rVV10 predicts that Si4H8N2S2 (space group No. 15) ((100) in-plane biaxial strain of -1%) has a directionally averaged hole effective mass (harmonic mean) of 4.830 mₑ, an E_strained − E_unstrained of 0.206 meV per atom and an average in-plane stress (σ_xx + σ_yy)/2 (tensile > 0) of -0.216 GPa.
HSE06 gives Ca2RuBiO6 (space group No. 225) a computed E_gap of 0.85 eV.